First-principles data

When a (111) slab of monoclinic LuNiO<sub>3</sub> (3 O termination above O, from the bulk band edges) is calculated with DFT (r2SCAN), the EA is 5.73 eV.

We ran DFT (r2SCAN) on a (010) slab of orthorhombic Al5 Na1 O12 Ti2 in Pbam, orthorhombic (a half layer of NaAl termination above O, from the bulk band edges) and found that its EA is 2.86 eV.

We ran hybrid DFT (HSE06) on a Li–Sn defect pair (Li<sub>Zn</sub>–Sn<sub>Ga</sub>) in monoclinic Ga1 In1 O4 Zn1 in P2/m, monoclinic (ordered alloy phase) and found that its binding energy of the complex (Li<sub>Zn</sub><sup>•</sup> + Sn<sub>Ga</sub><sup>•</sup> ⇌ (Li<sub>Zn</sub>–Sn<sub>Ga</sub>)<sup>••</sup>, isolated defects minus complex) is -0.09 eV, its binding energy of the complex (Li<sub>Zn</sub><sup>×</sup> + Sn<sub>Ga</sub><sup>•</sup> ⇌ (Li<sub>Zn</sub>–Sn<sub>Ga</sub>)<sup>•</sup>, isolated defects minus complex) is 0.08 eV and its binding energy of the complex (Li<sub>Zn</sub>′ + Sn<sub>Ga</sub><sup>•</sup> ⇌ (Li<sub>Zn</sub>–Sn<sub>Ga</sub>)<sup>×</sup>, isolated defects minus complex) is 0.49 eV.

We ran PBE0 on a vacancy–H defect pair (V<sub>Hf</sub>–H<sub>i</sub>) in m-HfO<sub>2</sub> (remark: the host may rearrange around v_Hf–H_i(0); the host may rearrange around v_Hf(-1)) and found that its binding energy of the complex (V<sub>Hf</sub>′ + H<sub>i</sub><sup>•</sup> ⇌ (V<sub>Hf</sub>–H<sub>i</sub>)<sup>×</sup>, isolated defects minus complex) is 1.70 eV.